Simulation summary

crystal; symmetry; case; theory; remark; result
Ta₈Pt; I4/mmm; -; optB88-vdW; doubtful: it includes the strain energy of another functional's geometry; enthalpy of formation -0.2 eV/atom
MgV4AlC2; P-6m2; neutral Al-on-V antisite (site 1 of 2), 32-atom cell, from the pure elements; DFT (PBEsol); -; defect formation enthalpy ΔHf 1.6 eV
MgHfZrAg; P4mm; -; DFT (PBEsol); -; "D(E) averaged from about 0.2 eV below to about 0.2 eV above EF 0.532 states/eV per atom; mean Fermi speed 4.176 10⁵ m/s; GH 40.14 GPa; Young's modulus E in the Hill approximation 103.7 GPa; elastic stiffness constant C11 138.5 GPa; elastic stiffness constant C12 33.48 GPa"
Sc₃Sb₂Te; C2/m; -; HSEsol; -; D(E) averaged from about 0.4 eV below to about 0.4 eV above EF 0.306 states/eV per atom
Sr₂CeAu₆Ge₆; Fmmm; -; SevenNet-l3i5 (machine-learned potential); -; "highest Gamma-point phonon wavenumber of the calculated cell 204.7 cm^-1; CeAu₂Ge₂–SrAu₂Ge₂ mixing energy (I4/mmm endmembers as reference) 0.779 meV/atom"
D03-ordered Fe₃Al; -; Ru-on-Al substitution, substituted fraction x = 1/8; PBEsol+DMFT; -; "largest long-lived d-shell local moment in the paramagnetic state 2.252 μ_B; maximum instantaneous local moment of a d shell 2.562 μ_B"
Sc₄As₃Se; Pm3̄m; neutral O in an interstitial position, 32 atoms per supercell, pure elements as reference; BEEF-vdW; doubtful: it includes the strain energy of another functional's geometry; defect formation enthalpy ΔHf -2.0 eV
Nb₆AsPS₁₂; Pm; -; PET-MAD-S 1.6 (machine-learned potential); doubtful: the cell and its end members may not have kept one structure; Nb₃AsS₆–Nb₃PS₆ mixing energy (P21/m endmembers as reference) 0.904 meV/atom